{"formula": "Si-I", "case": "tin–copper defect pair (Sn_Si–Cu_i), charge 0, spin 1/2, about C2v symmetry, nucleus: Si with 4 Si at 2.35 to 2.36 Å, 4.8 Å from the atom with the most spin, mean of 2 alike", "xc": "DD-PBE0 on HSE06 geometries", "remark": "probably depends on the cell's size; the isotropic part lacks core polarization", "isotropic ²⁹Si hyperfine parameter A_iso [MHz]": -72.7, "axial spin-dipolar term b of the ²⁹Si A-tensor (A∥ = a_iso + 2b) [MHz]": -2.48}
{"formula": "4H-SiC", "case": "defect pair of a gallium-for-silicon substitution and a vanadium-for-silicon substitution, 4H polytype, charge -1, spin 1/2, on the hexagonal site of Si and the quasi-cubic site of Si, about Cs symmetry, nucleus: Si with 4 C at 1.85 to 1.90 Å, 3.11 Å from the atom with the most spin, mean of 2 alike", "xc": "PBEsol on HSE06 geometries", "remark": "the isotropic part lacks core polarization", "isotropic ²⁹Si hyperfine parameter A_iso [MHz]": -31.2, "axial spin-dipolar term b of the ²⁹Si A-tensor (A∥ = a_iso + 2b) [MHz]": -1.95}